Simulation summary

## amorphous InGaZnO_x (In/Ga/Zn molar ratio 1/3/2), Ga atom (bonded to 4 O; 3.27 Å from the defect) at an O vacancy (charge +2; the missing O was bonded to 1 In, 1 Ga and 1 Zn; nearest metals Zn at 2.4 Å, In at 2.9 Å, Ga at 3.2 Å, Ga at 3.3 Å and Ga at 3.4 Å)
DFT-r2SCAN results
remark: not checked against measurements; a learned potential made the glass; without the cell's charged background, about 0.2 eV higher per unit of positive charge; with the core hole its sign may differ
initial-state Ga 1s core-level binding energy shift relative to the Ga average in the defect-free film: 0.25 eV
initial-state contribution to the Ga 1s binding energy shift, referenced to the same atom with no defect present: 0.03 eV